Simulation summary

r2SCAN on r2SCAN+rVV10 geometries gives a surface Hf atom (bonded to 6 O, and to Cl of the adsorbate; 1.6 Å below the adsorbate-free surface's top heavy atom; one of 2 alike) beside the adsorbed product of the step O-H* + TaCl5 → O-TaCl4* + HCl on monoclinic HfO₂(-111) hydroxylated to 2.3 bridged and 2.3 terminal OH groups/nm² (surface concentration Γ = 0.76 nm⁻²) (remark: the product may have lower forms) a ground-state q_Bader(Hf) of 2.63 e and a Bader atomic charge q(Hf) in the core-hole final state, hole charge counted of 2.76 e.